Computed values

[r2SCAN+rVV10] bare rutile-phase TiO2(110) slab, reaction Ti* + 2 In(CH3)3(g) → [2 In in Ti's place, with 2 CH3 adsorbed]* + Ti(CH3)4(g) at a top Ti atom (originally bonded to 5 O), simulation cell with a 1.15 nm² cross-section parallel to the surface (remark: not checked against measurements; a state may be metastable; sensitive to the slab's thickness; the new atom lies far from the old one's site): conversion energy ΔE_conv = 1.27 eV